DFT results

Within PET-MAD-S 1.6 (machine-learned potential), NbMoRuPt [Pmmm] is found to have a heat of formation of -0.34 eV/atom.
Mn3FeNi2Al6 [Cmmm] was studied in MACE-MPA-0 (machine-learned potential), where its heat of formation equals -0.42 eV/atom.
ordered GaP0.8As0.2 [Imm2, no. 44] was studied in r2SCAN, where its heat of formation equals -0.51 eV/atom.
Within vdW-DF3-opt1, HfWTi2C4 [R3m, no. 160] is found to have a heat of formation of -0.76 eV/atom.
In4GaAsBi4 [Imm2, no. 44] was studied in PET-OMat-S (machine-learned potential), where its heat of formation equals 0.00 eV/atom.
Within PET-OMat-S (machine-learned potential), TaRh2B4 [Immm, no. 71] is found to have a heat of formation of -0.49 eV/atom.
HfRhCo4 [F-43m, no. 216] was studied in r2SCAN, where its heat of formation equals -0.29 eV/atom.
Within MS-PBEl, Sr3CaO4 [Cmmm] is found to have a heat of formation of -2.71 eV/atom.
Within SevenNet-l3i5 (machine-learned potential), Ca4ZnCuO6 [C2/m] is found to have a heat of formation of -2.24 eV/atom.
Within vdW-DF-C09, La3YS8 [P1, no. 1] (remark: doubtful: it includes the strain energy of another functional's geometry) is found to have a heat of formation of -2.13 eV/atom.
Rh2Ni4AlGe5 [I4/mmm, no. 139] was studied in optB88-vdW (remark: doubtful: it includes the strain energy of another functional's geometry), where its heat of formation equals -0.17 eV/atom.
Within HSE06, Co2NiAl3 [C2/m, no. 12] is found to have a heat of formation of -0.25 eV/atom.
Within HSE06, Mg2PtZn3 [R-3m, no. 166] is found to have a heat of formation of -0.49 eV/atom.
Within LDA, Sb3AlNAs3 [Cm, no. 8] is found to have a heat of formation of 0.11 eV/atom.
PdCuO2 [R-3m, no. 166] was studied in LDA, where its heat of formation equals -0.70 eV/atom.
Within LAK, TaZrCrRu [P4mm, no. 99] (remark: doubtful: it includes the strain energy of another functional's geometry) is found to have a heat of formation of -0.20 eV/atom.
PdNiCuSi [I-4m2, no. 119] was studied in LDA, where its heat of formation equals -0.40 eV/atom.
Within HSE06, SrRh2SiAs [I4mm, no. 107] is found to have a heat of formation of -1.03 eV/atom.
Within LDA, In2Ga2AlSb5 [R3m] is found to have a heat of formation of -0.12 eV/atom.
Within r2SCAN, Na4BaBi2 [R-3m] is found to have a heat of formation of -0.69 eV/atom.
Within MACE-MPA-0+D3(BJ) (machine-learned potential), BiSb3Si2O10 [P1] is found to have a heat of formation of -2.06 eV/atom.
ordered Ba2.5Ca0.5SrTa2O9 [P-6, no. 174] was studied in PBEsol, where its heat of formation equals -3.05 eV/atom.
Ba2Au2SnAs [P-6m2, no. 187] was studied in TPSS (remark: doubtful: it includes the strain energy of another functional's geometry), where its heat of formation equals -0.80 eV/atom.
Within r2SCAN+rVV10, Cd2Be3S3Se2 [Imm2, no. 44] is found to have a heat of formation of -0.92 eV/atom.
Ti3Mo [Cmcm] was studied in PET-OMAD-S (machine-learned potential), where its heat of formation equals -0.03 eV/atom.
SrInAlTe4 [P4/nbm, no. 125] was studied in PET-MAD-S 1.6 (machine-learned potential), where its heat of formation equals -0.99 eV/atom.
Within PBEsol+D3(BJ), Sr5MgSe6 [C2/m, no. 12] (remark: doubtful: it includes the strain energy of another functional's geometry) is found to have a heat of formation of -1.92 eV/atom.
Within r2SCAN, InAl7N5As2P [Pm, no. 6] is found to have a heat of formation of -0.73 eV/atom.
Within r2SCAN, Gd6TeO12 [R-3] is found to have a heat of formation of -3.29 eV/atom.
Fe6SiGe2 [P-62m, no. 189] was studied in MACE-MPA-0 (machine-learned potential), where its heat of formation equals -0.16 eV/atom.
Within HSE06, Li2BaZrO4 [I-42m, no. 121] is found to have a heat of formation of -2.73 eV/atom.
Within HSE06, Hf2CS [R-3m] (remark: doubtful: it includes the strain energy of another functional's geometry) is found to have a heat of formation of -1.38 eV/atom.